First-principles data

| compound | space group | functional | result |
|---|---|---|---|
| DyBiSbAsSe6 | P21/m | r2SCAN+rVV10 | volume 26 Å³ per atom |
| Be$_{7}$ScTa | R-3m | DFT-r2SCAN | shear modulus 116 GPa; Young's modulus 268 GPa |